Computed values

Compound  Space group  Method  Remark  Net moment [μB per atom]
Ti3Ru3Pt2  P2/m  r²SCAN  -  0.00
orthorhombic Ir1 O4 Ti1  Cmmm  SCAN  -  0.00
trigonal N13 Nb14 Pt2  P3m1  r²SCAN  the magnetic order is undecided  0.00
ZnMoO4  P2/c  r²SCAN  -  0.00